Q: What does r2SCAN give for CdAl4P4Se (R3m) (at 300 K)?
A: The 50% thermal conductivity accumulation frequency at 100 nm grain size is 138 cm⁻¹ and the 90% thermal conductivity accumulation frequency at 100 nm grain size is 283 cm⁻¹.

Q: What does r²SCAN+rVV10 give for TaSr₃As₃O (Pnma, orthorhombic) (at T = 300 K)?
A: The 50% thermal conductivity accumulation frequency at 100 nm grain size is 50 cm⁻¹ and the 90% thermal conductivity accumulation frequency at 100 nm grain size is 97 cm⁻¹.

Task: estimate the r2SCAN result for Ti₆Rb₂O₁₃ (C2/m, monoclinic) (at T = 600 K).
Answer: 50% thermal conductivity accumulation frequency at 100 nm grain size 92 cm⁻¹ and 90% thermal conductivity accumulation frequency at 100 nm grain size 367 cm⁻¹

Q: What does r2SCAN give for chrysoberyl (Al₂BeO₄) (at T = 300 K)?
A: The 50% thermal conductivity accumulation frequency at 100 nm grain size is 203 cm⁻¹ and the 90% thermal conductivity accumulation frequency at 100 nm grain size is 396 cm⁻¹.

Q: What does r²SCAN+U give for Co₅Sr₆O₁₅ (C2, monoclinic) (at T = 600 K)?
A: The 50% thermal conductivity accumulation frequency at 100 nm grain size is 81 cm⁻¹ and the 90% thermal conductivity accumulation frequency at 100 nm grain size is 357 cm⁻¹.

Q: What does r2SCAN give for BeNa₆S₄ (P6₃mc, hexagonal) (at T = 300 K)?
A: The 50% thermal conductivity accumulation frequency at 100 nm grain size is 59 cm⁻¹ and the 90% thermal conductivity accumulation frequency at 100 nm grain size is 172 cm⁻¹.

Task: estimate the r2SCAN result for HP-KB₃O₅ (at T = 600 K).
Answer: 50% thermal conductivity accumulation frequency at 100 nm grain size 245 cm⁻¹ and 90% thermal conductivity accumulation frequency at 100 nm grain size 812 cm⁻¹

Q: What does r2SCAN give for Tm2O3 (Ia-3) (at 600 K)?
A: The 50% thermal conductivity accumulation frequency at 100 nm grain size is 62 cm⁻¹ and the 90% thermal conductivity accumulation frequency at 100 nm grain size is 142 cm⁻¹.

Q: What does r2SCAN give for GaSbO4 (I41md) (at 300 K)?
A: The 50% thermal conductivity accumulation frequency at 100 nm grain size is 128 cm⁻¹ and the 90% thermal conductivity accumulation frequency at 100 nm grain size is 268 cm⁻¹.

Task: estimate the r²SCAN+rVV10 result for MnInAlTe4 (I-4) (at 300 K).
Answer: 50% thermal conductivity accumulation frequency at 100 nm grain size 33 cm⁻¹ and 90% thermal conductivity accumulation frequency at 100 nm grain size 63 cm⁻¹

Q: What does r²SCAN+rVV10 give for SnCdCu₂Te₃S (Cm, monoclinic) (at T = 300 K)?
A: The 50% thermal conductivity accumulation frequency at 100 nm grain size is 37 cm⁻¹ and the 90% thermal conductivity accumulation frequency at 100 nm grain size is 78 cm⁻¹.

Task: estimate the r²SCAN+rVV10 result for Sr5Se4S (I4/mmm) (at 600 K).
Answer: 50% thermal conductivity accumulation frequency at 100 nm grain size 76 cm⁻¹ and 90% thermal conductivity accumulation frequency at 100 nm grain size 126 cm⁻¹